[HSE06 (partly with r2SCAN force constants) + T-matrix and Boltzmann transport] wurtzite AlN (space group P63mc), Ni on Al's site, charge -2, 1 unpaired electron, no free-carrier scattering, 1e20 defects/cm³, 300 K, relaxation-time approximation (remark: the same calculation in r2SCAN missed its lab check on dopants that give free carriers; the defect's scattering is probably a little low; leaves out scattering by the defect's spin or reorientation; rough, as an atom is too loosely held to be harmonic): frequency below which phonons contribute 50% of κ_L = 4.3 THz, phonon mean free path at 50% cumulative thermal conductivity = 170 nm